Computed values

We ran transition-state theory on rev-vdW-DF2//r2SCAN+rVV10 on the reaction C6H9* + H2O → BuCCH + OH* at a full inhibitor layer of 1-hexyne (bound by BuCCH + OH* → C6H9* + H2O; 5.0 per nm²) on a-HfO2 (6.7 OH/nm²) (at a gas pressure of 10 Pa, in a 1.19 nm² simulation cell) (remark: r2SCAN+rVV10 missed its lab check on layers' densities and losses; one patch of a glass that a learned potential made; other bonds change too; the loss may only thin the layer; the reference surface relaxed to a lower form) and found that its common logarithm of the net per-site reaction rate in s⁻¹ at 150 °C, competition from other reactions ignored is 3.8, its common logarithm of the net per-site reaction rate in s⁻¹ at 250 °C, competition from other reactions ignored is 3.3, its common logarithm of the net per-site reaction rate in s⁻¹ at 350 °C, competition from other reactions ignored is 2.9 and its common logarithm of the net per-site reaction rate in s⁻¹ at 450 °C, competition from other reactions ignored is 2.7.